{"compound": "GaV2C MAX phase", "system": "Sb_Ga defect, substitution level 1/8", "method": "HSE06", "remark": "doubtful: it includes the strain energy of another functional's geometry", "ΔE_sub [eV]": 0.96}
{"compound": "W2Nb3Ta3C4", "space_group": "P3m1", "system": "Pb_Ta defect (site 2 of 3), substitution level 1/12", "method": "r2SCAN", "ΔE_sub [eV]": 4.33}
{"compound": "Co12Y2P7", "space_group": "P-6", "system": "As_P defect (site 1 of 3), substitution level 1/14", "method": "PET-OMat-S (machine-learned potential)", "ΔE_sub [eV]": 0.89}
{"compound": "Hf3Si2", "space_group": "P4/mbm", "system": "Pt_Hf defect (4-fold site), substitution level 1/24", "method": "HSE06", "ΔE_sub [eV]": -0.10}
{"compound": "CdAg2SiSe4", "space_group": "I-42m", "system": "Zn_Cd defect, substitution level 1/4", "method": "BEEF-vdW", "ΔE_sub [eV]": 0.08}
{"compound": "alpha-V2O5", "space_group": "Pmmn", "system": "Cu_V defect, substitution level 1/8", "method": "PBEsol", "ΔE_sub [eV]": 10.15}
{"compound": "Li2CaMgCl6", "space_group": "R3", "system": "Sc substituting for Ca, 1 in 4", "method": "SevenNet-0 (machine-learned potential)", "ΔE_sub [eV]": 0.59}
{"compound": "BiBaO3", "space_group": "P-1", "system": "Te_Bi defect (site 2 of 2), substitution level 1/6", "method": "r2SCAN", "ΔE_sub [eV]": -1.01}
{"compound": "Bi3Zn2Ca2", "space_group": "P-1", "system": "Pb_Bi defect (next to 1 Bi, 6 Ca and 1 Zn), substitution level 1/12", "method": "r2SCAN+SOC", "remark": "doubtful: it includes the strain energy of another functional's geometry", "ΔE_sub [eV]": 0.18}
{"compound": "monoclinic BaLiPO4", "system": "Si_P defect, substitution level 1/6", "method": "r2SCAN", "ΔE_sub [eV]": 2.03}
{"compound": "Sr2CaO3", "space_group": "P-3m1", "system": "Ba substituting for Sr, 1 in 8", "method": "MS-PBEl", "remark": "doubtful: it includes the strain energy of another functional's geometry", "ΔE_sub [eV]": 0.63}
{"compound": "CoHfGe", "space_group": "P4/nmm", "system": "Si_Ge defect, substitution level 1/8", "method": "LDA", "remark": "doubtful: it includes the strain energy of another functional's geometry", "ΔE_sub [eV]": -0.52}